PBE gives TbPtGe2 (Immm) a density of 10.49 g/cm³, an energy above competing phases of -23 meV/atom and a states at Fermi level of 0.33 per eV per atom.
r²SCAN predicts that gamma-MnO(OH) (P21/c) has a density of 4.32 g/cm³, an energy above competing phases of -19 meV/atom and a cohesive energy of 4.52 eV/atom. As measured, it has a density of 4.3 g/cm³ (monoclinic, 298 K).
r²SCAN+rVV10 gives TiNa2Sb2O8 (C2/m) a density of 4.59 g/cm³, an energy above competing phases of 118 meV/atom and a cohesive energy of 4.81 eV/atom.
r²SCAN predicts that Ni2MnAs (Fm-3m) has a density of 8.36 g/cm³, an energy above competing phases of 150 meV/atom, a cohesive energy of 4.03 eV/atom and a states at Fermi level of 0.48 per eV per atom.
PBE gives CeReSi (P4/nmm) a density of 9.58 g/cm³, an energy above competing phases of 86 meV/atom, a cohesive energy of 6.01 eV/atom and a states at Fermi level of 1.54 per eV per atom.
r²SCAN+rVV10 predicts that Cs2PdBr4 (cesium tetrabromopalladate(II)) (P42/mnm) has a density of 4.10 g/cm³, an energy above competing phases of 26 meV/atom and a cohesive energy of 3.06 eV/atom.
PBE gives ErGa3 (Pm-3m) a density of 8.14 g/cm³, an energy above competing phases of -38 meV/atom and a states at Fermi level of 0.44 per eV per atom.
r²SCAN+rVV10 gives RbClF4 (P4/mmm) a density of 2.79 g/cm³, an energy above competing phases of 47 meV/atom and a cohesive energy of 2.51 eV/atom.
r²SCAN predicts that OsRhCa2O6 (P21/c) has a density of 6.81 g/cm³ and a cohesive energy of 5.50 eV/atom.
r²SCAN predicts that O (C2/m) has a density of 2.18 g/cm³, an energy above competing phases of 161 meV/atom and a cohesive energy of 2.71 eV/atom. When O (cubic, Pm-3n) is measured, the cohesive energy is 2.6 eV per atom. When O2 (solid) is measured, the density is 1.512 g/cm³ (30 K).
PBEsol gives Pa3Sb4 (I-43d) a density of 10.67 g/cm³ and a states at Fermi level of 2.08 per eV per atom.
r²SCAN+rVV10 predicts that Ba2SrP2O8 (R-3m) has a density of 5.05 g/cm³, an energy above competing phases of 10 meV/atom and a cohesive energy of 6.00 eV/atom.
r²SCAN+U predicts that VMnSiO4 (Imma) has a density of 4.60 g/cm³ and an energy above competing phases of 20 meV/atom.
r²SCAN predicts that Te4O11F2 (C2/c) has a density of 6.28 g/cm³, an energy above competing phases of 53 meV/atom and a cohesive energy of 3.53 eV/atom.
r²SCAN gives TlPdCs (P4/nmm) a density of 7.03 g/cm³, a cohesive energy of 2.49 eV/atom and a states at Fermi level of 0.231 per eV per atom.
r²SCAN gives n = 2 Ruddlesden–Popper Ti2Sr3O7 a density of 5.05 g/cm³, an energy above competing phases of -2 meV/atom and a cohesive energy of 6.27 eV/atom.
r²SCAN gives OsNaK2O6 (Imm2) a density of 4.45 g/cm³, an energy above competing phases of 42 meV/atom and a cohesive energy of 4.21 eV/atom.
r²SCAN predicts that Re2Ta4GeB (P4/mmm) has a density of 15.86 g/cm³, an energy above competing phases of 666 meV/atom, a cohesive energy of 7.02 eV/atom and a states at Fermi level of 0.55 per eV per atom.
r²SCAN gives CeLi2As2 (P-3m1) a density of 4.68 g/cm³, an energy above competing phases of 11 meV/atom and a cohesive energy of 3.72 eV/atom.
r²SCAN predicts that Cu7Bi2S7 (R3m) has a density of 6.08 g/cm³, an energy above competing phases of 48 meV/atom, a cohesive energy of 3.54 eV/atom and a states at Fermi level of 0.26 per eV per atom.
r²SCAN gives Ga2NaH7 (P21/c) a density of 1.80 g/cm³, an energy above competing phases of 56 meV/atom and a cohesive energy of 2.35 eV/atom.
r²SCAN+rVV10 gives Na2PtCl6 (Fm-3m) a density of 3.53 g/cm³, an energy above competing phases of 76 meV/atom and a cohesive energy of 3.11 eV/atom.
PBE gives GdAl2 (Fd-3m) a density of 5.66 g/cm³, an energy above competing phases of -96 meV/atom, a cohesive energy of 4.05 eV/atom and a states at Fermi level of 0.54 per eV per atom. Measurements on it find a density of 5.689 g/cm³ (X-ray density).
r²SCAN gives PtLi8O6 (R-3) a density of 4.59 g/cm³, an energy above competing phases of -9 meV/atom and a cohesive energy of 4.15 eV/atom.
r²SCAN+rVV10 predicts that HgIBr (Pmc21) has a density of 6.29 g/cm³ and a cohesive energy of 1.66 eV/atom.
r²SCAN gives PdFe6LiN2 (Cm) a density of 7.13 g/cm³, a cohesive energy of 4.49 eV/atom and a states at Fermi level of 0.445 per eV per atom.
r²SCAN predicts that Ag3SbS4 (R3c) has a density of 5.12 g/cm³, an energy above competing phases of 31 meV/atom and a cohesive energy of 3.03 eV/atom.
r²SCAN gives Ti4CrSi3 (I4/mcm) a density of 4.68 g/cm³, an energy above competing phases of -5 meV/atom, a cohesive energy of 5.25 eV/atom and a states at Fermi level of 0.52 per eV per atom.
r²SCAN predicts that CsSnF5 (C2/m) has a density of 4.54 g/cm³, an energy above competing phases of -1 meV/atom and a cohesive energy of 4.07 eV/atom.
r²SCAN gives CeIrBe (C2/m) a density of 10.06 g/cm³, an energy above competing phases of 92 meV/atom, a cohesive energy of 5.52 eV/atom and a states at Fermi level of 0.63 per eV per atom.
r²SCAN+rVV10 gives AuRbBr3 (C2/m) a density of 5.33 g/cm³ and a cohesive energy of 2.76 eV/atom.
PBE+U predicts that FeNiBa2O6 (R-3m) has a density of 6.09 g/cm³.